crystal & space group & system & theory & remark & result \\
\hline
Mo3Si & Pm-3n & randomly placed Si vacancies, 12.0 per 100 lattice sites, or 48% of the Si sites & PBEsol & - & density of states at the Fermi level 0.71 states/(eV atom) \\
AlIr & Pm3̄m & random distribution of Ir on the Al sublattice, 6% of Al sites, equivalent to 2.8 per 100 total lattice sites & LDA on PBEsol geometries & a cell changed shape, which a film might not allow & density of states at the Fermi level 0.27 states/(eV atom) \\
tantalum nitride & P6̄m2 & freestanding 0.76-nm-thick (101̄0)-oriented thin film, thickness: 6 atomic layers, surfaces: nonequivalent, top termination: Ta & PBEsol + non-self-consistent spin-orbit coupling on rescaled r2SCAN geometries & - & density of states at the Fermi level 0.359 states/(eV atom) \\
aluminum & Fm3̄m & freestanding 1.15-nm-thick (111)-oriented thin film, number of atomic layers N = 5 & r2SCAN & - & density of states at the Fermi level 0.405 states/(eV atom) \\
Al3Sc & Pm-3m & randomly placed interstitial N atoms, 2.9 per 100 lattice sites & LDA on PBEsol geometries & - & density of states at the Fermi level 0.35 states/(eV atom) \\
cobalt disilicide & Fm3̄m & freestanding 3.1-nm-thick (100)-oriented thin film, 23-layer slab, Si-terminated on both sides & RPBE on rescaled r2SCAN geometries & - & density of states at the Fermi level 0.388 states/(eV atom) \\
molybdenum phosphide & P6̄m2 & freestanding 1.11-nm-thick (0001)-oriented thin film, 7 atomic layers thick, Mo-terminated top and bottom, top side covered with 5.5 ordered F adatoms per nm² & PBEsol + non-self-consistent spin-orbit coupling on rescaled r2SCAN geometries & functionals differ widely on its moments & electronic density of states D(EF) per atom of the conducting material 0.936 states/(eV atom) \\
iridium & Fm3̄m & freestanding 1.11-nm-thick (111)-oriented thin film, 5-atomic-layer slab, ordered O adsorption on the top side at a coverage of 7.8 × 10¹⁴ atoms/cm² & r2SCAN & - & electronic density of states D(EF) per atom of the conducting material 1.11 states/(eV atom) \\